Calculated properties

Formula	System	Functional	Computed lowest direct bandgap [eV]
alpha-Zr2N2S	under biaxial strain of +2.4% in the (11-20) plane	HSE06@PBE	2.864
LaLuGeI2	free-standing 2D crystal	HSE06@PBE	0.949